r²SCAN predicts that a Pd_Zr center in monoclinic zirconium dioxide (P2_1/c) (net spin 1 μB at charge +1 and 0 μB at charge 0) (remark: the same atoms are lower as another defect; the host also self-traps holes; such energies were too low in their lab check) has a vertical photoionization energy (hole release from charge +1) of 0.83 eV.
DD-r2SCAN predicts that the Bi_Ge–C_Ge complex in diamond-cubic germanium (net spin 1 μB at charge 0 and 0 μB at charge -1) (remark: such values missed their lab check) has a vertical photoionization energy (electron release from charge -1) of 0.21 eV and a vertical emission energy if radiative (hole capture at charge -1) of 0.49 eV.
DD-r2SCAN gives a Ni_Y center in cubic yttria (Ia-3) (on the Y site with 6 O neighbours at a mean 2.28 Å, net spin 1 μB at charge -2 and 0 μB at charge -3, in a metastable form at charge -2) (remark: it has rearranged away from the named sites; a lower electronic state was found; such values missed their lab check) a vertical photoionization energy (electron release from charge -3) of 1.74 eV.
HSE gives the Sc_Hf–H_i complex in HZO (Pc) (net spin 1 μB at charge +1 and 0 μB at charge 0, in a metastable form at charge +1) (remark: the host also self-traps holes; such energies were too low in their lab check) a vertical photoionization energy (hole release from charge +1) of 1.79 eV.
HISS gives a Fe_i center in corundum (aluminum oxide) (net spin 1 μB at charge -1 and 2 μB at charge -2) (remark: one charge is never the lowest (negative U); the spin is unsure; a lower electronic state was found; such values missed their lab check) a vertical photoionization energy (electron release from charge -2) of 3.30 eV and a vertical emission energy if radiative (hole capture at charge -2) of 6.15 eV.
DD-r2SCAN predicts that a V_P center in zinc-blende gallium phosphide (net spin 1 μB at charge -2 and 0 μB at charge -3) (remark: one charge is never the lowest (negative U); the same atoms are lower as another defect; such values missed their lab check) has a vertical photoionization energy (electron release from charge -3) of 0.73 eV and a vertical emission energy if radiative (hole capture at charge -3) of 1.63 eV.
DD-r2SCAN predicts that Si on Hf's site next to interstitial H in monoclinic HfO2 (P21/c) (net spin 0 μB at charge +1 and 1 μB at charge 0) (remark: one charge is never the lowest (negative U); such values missed their lab check) has a vertical photoionization energy (electron release from charge 0) of 4.73 eV.
DD-r2SCAN predicts that the Bi_Si–F_i complex in silicon-I (net spin 0 μB at charge +2 and 1 μB at charge +1) (remark: one charge is never the lowest (negative U); the pair isn't bound at some charges; such values missed their lab check) has a vertical photoionization energy (electron release from charge +1) of 0.61 eV and a vertical emission energy if radiative (hole capture at charge +1) of 0.54 eV.